Calculated properties

Compound & Functional & Remark & Bond dissociation energy (BDE) at 0 K [eV] \\
\hline
the gas-phase dissociation AlOF → AlF + O & CCSD(T)//ωB97X-D3(BJ) & not checked against measurements & 4.15 \\
gas-phase dissociation SH(OMe) → S(OMe) + H & B2GP-PLYP-D3(BJ)//ωB97X-D3(BJ) & not checked against measurements & 3.14 \\